Computed values

[optB88-vdW//rev-vdW-DF2] CH2NC adsorbed on Ni-terminated δ-Ni2Si(100) (axes b < a < c) precovered with 15.3 Si per nm², 1.05 nm² cell (remark: the same calculation in rev-vdW-DF2 missed its lab check on clean surfaces): formation energy relative to CH4(g), NH3(g) and H2(g) = 3.06 eV, coverage-induced change in adsorption energy from the clean surface (positive if weaker) = -0.14 eV
[r2SCAN+rVV10//rev-vdW-DF2] atomic H adsorbed on Si-terminated CoSi2(111) precovered with 6.1 Si per nm², 1.49 nm² cell (remark: the same calculation in rev-vdW-DF2 missed its lab check on clean surfaces; the surface itself rearranges): energy of formation from H2(g) = -0.81 eV
[rev-vdW-DF2] Ta(CH3)3(NH)Cl2 adsorbed on the N-terminated (10-11) surface of ε-TaN (remark: this method missed its lab check; some starts fell apart, so it may be short-lived): formation energy relative to Ta(s), CH4(g), HCl(g), NH3(g) and H2(g) = -3.07 eV
[RPBE//rev-vdW-DF2] Al(C2H5)2* on Al-terminated Ni2Al3(10-11) (remark: the same calculation in rev-vdW-DF2 missed its lab check): formation energy, ΔE_form, using solid Al, CH4 gas and H2 gas as references = 2.89 eV